Calculated properties

With rev-vdW-DF2, we obtain for Cl2 In2 P2 Zn1 (R3m) a calculated E_gap of 0.00 eV.